r2SCAN run on CoPdNi3 (space group R3m, #160), (11-20) surface plane, 3.8 Å slab finished: surface energy σ = 2.10 J m⁻²
HSE06 run on LaFe2Si (space group R-3m, #166), (11-20) surface plane, 8.1 Å slab finished: net magnetic moment μ = 1.23 μ_B/atom
EAM (force field) run on AgCu7 (space group P4/mmm), (110) surface, 5.5 Å film finished: surface energy σ = 1.24 J m⁻²
HSE03 run on Pd7WAl16 (space group P4/mmm, #123), well-separated dopants (remark: doubtful: it includes the strain energy of another functional's geometry) finished: defect–defect interaction energy (negative if attractive) = -0.185 eV
r²SCAN+D3(BJ) run on ZrPt3S3Se5 (space group Pm, #6), Cl_S (next to 2 Pt and 1 Zr), on 1 of 6 sublattice sites finished: cell parameter a = 6.227 angstrom, lattice constant b = 3.678 angstrom, unit-cell parameter c = 11.48 angstrom, mean distance between the dopant and its 3 nearest neighbours = 2.776 angstrom, per-atom volume change ΔV/V_0 = 0.863 %
HSE06 run on HfNb5C4 (space group C2/m, #12), (100) surface plane, 13.2 Å slab finished: E_vac − E_F = 4.33 eV
optB88-vdW run on FeAg3C6N6 (space group P-31m, #162), P_C, on 1 of 12 sublattice sites finished: density of states N(E) averaged over approximately E_F ± 0.4 eV = 0.330 states/eV per atom, spin polarisation near the Fermi level = -32.90 %, highest spin moment of any atom = 0.731 μ_B
HSE06 run on CoGe (space group Pnma, #62), (100) surface plane, 8.0 Å slab (remark: doubtful: the cells may be in different spin or electronic states, so their differences needn't come from the stated change) finished: density of states N(E) averaged over approximately E_F ± 0.2 eV = 0.173 states/eV per atom
LDA run on TlCuZrSe3 (space group Cmcm, #63), V_Se[0] (4-fold site), 36-atom cell, μ_i = μ_i(pure element) (remark: doubtful: it includes the strain energy of another functional's geometry) finished: E_form = 3.01 eV
r2SCAN run on Cu2ZnSiS4 (space group Pmn21, #31), Re_Si, on 1 of 4 sublattice sites finished: ΔE_sub = 2.62 eV
HSE06 run on Ta3MoGa2C2 (space group P3m1, #156), (11-20) surface plane, 6.2 Å slab (remark: doubtful: it includes the strain energy of another functional's geometry) finished: surface energy σ = 2.71 J m⁻²
HSE06 run on Ag3SF2 (space group Immm, #71) finished: density of states N(E) averaged over approximately E_F ± 0.2 eV = 0.232 states/eV per atom
SevenNet-0 (machine-learned potential) run on VRh3 (space group Pm-3m, #221), (111) surface plane, 4.3 Å slab finished: surface energy σ = 1.76 J m⁻²
HSE06 run on KFeSSe (space group P2) finished: calculated largest energy gap near the Fermi level = 2.171 eV, calculated ε(lowest unoccupied) − ε(highest occupied) = 2.171 eV, highest spin moment of any atom = 3.645 μ_B
r2SCAN run on LuSc3Nb4Si4 (space group I4mm, #107) finished: V/N = 18.9 Å3/atom
PET-OMAD-S (machine-learned potential) run on La2PTe (space group R-3m), neutral P vacancy, 28-atom cell, from the pure elements finished: E_form = 3.06 eV
PBEsol run on Y5InSe4 (space group I4/m, #87) finished: elastic modulus C33 = 192.3 GPa, elastic modulus C44 = 24.26 GPa, VRH Poisson's ratio = 0.268, polycrystalline longitudinal elastic wave velocity v_l = 4.674 km/s, polycrystalline shear wave velocity = 2.630 km/s, elastic-constant Debye temperature T_D = 301.2 K
HSE06 run on CdC2O4 (space group P21/c), Si substituting for C, 25% Si finished: calculated largest energy gap near the Fermi level = 4.075 eV, calculated ε(lowest unoccupied) − ε(highest occupied) = 4.075 eV
r2SCAN run on UScS3 (space group Cmcm, #63) finished: density of states N(E) averaged over approximately E_F ± 0.4 eV = 0.391 states/eV per atom, spin polarisation near the Fermi level = 74.28 %, highest spin moment of any atom = 2.456 μ_B
HSE06 run on Cr3Pd2, (110) film, about 8 Å thick, with V for the outermost Cr finished: density of states N(E) averaged over approximately E_F ± 0.2 eV = 0.604 states/eV per atom
HSE06 run on Ni6Zn2C (space group Fm-3m, #225), (111) surface plane, 8.3 Å slab (remark: doubtful) finished: density of states N(E) averaged over approximately E_F ± 0.2 eV = 0.342 states/eV per atom
r2SCAN run on In5GaP5As (space group P3m1, #156), V_Ga[0], supercell size: 48 atoms finished: average outward relaxation of the first-neighbor shell around the defect = 0.045 angstrom, largest displacement of a host atom = 0.319 angstrom
PBEsol run on Cu3Au-type Ni3Sn, Co_Ni, on 1 of 24 sublattice sites finished: cell parameter a = 3.678 angstrom, mean distance between the dopant and its 12 nearest neighbours = 2.597 angstrom, per-atom volume change ΔV/V_0 = -0.008 %
r2SCAN run on KIBr6 (space group C2/m), Rb substituting for K, 1 in 4 (remark: doubtful: it includes the strain energy of another functional's geometry) finished: ΔE_sub = -0.13 eV
HSE06 run on Zr2Pd2Cu2GaAl (space group P-4m2, #115), Ga_Al[0], supercell size: 32 atoms finished: density of states N(E) averaged over approximately E_F ± 0.4 eV = 0.301 states/eV per atom
r2SCAN run on SrPdSb (space group P63/mmc, #194), (11-20) surface plane, 6.7 Å slab finished: E_vac − E_F = 3.73 eV
PBEsol run on OII-HfO2, In_Hf, on 1 of 8 sublattice sites (remark: doubtful) finished: net μ_spin per cell = 0.475 μ_B, highest spin moment of any atom = 0.045 μ_B
v2-sregTM run on Ru2RhCo5 (space group P3m1, #156), Ni_Co (next to 12 Co), 20% Ni doping finished: density of states N(E) averaged over approximately E_F ± 0.4 eV = 1.098 states/eV per atom, spin polarisation near the Fermi level = -18.56 %, net μ_spin per cell = 7.042 μ_B, highest spin moment of any atom = 1.876 μ_B
RS-DDH run on GaAlAsSb (space group P-4m2), P substituting for As, 1 in 8 finished: calculated largest energy gap near the Fermi level = 1.030 eV, calculated ε(lowest unoccupied) − ε(highest occupied) = 1.030 eV
r2SCAN run on In6N2P3Sb (space group Pm, #6) finished: density of states N(E) averaged over approximately E_F ± 0.4 eV = 0.086 states/eV per atom
PBEsol run on YSn3, thin film exposing the (111) face, ~11 Å thick, outermost Sn replaced by Pb finished: E_vac − E_F = 3.78 eV
PBEsol run on Nb3Ir4Zn (space group P4/mmm, #123), (110) surface plane, 8.1 Å slab finished: density of states N(E) averaged over approximately E_F ± 0.2 eV = 0.888 states/eV per atom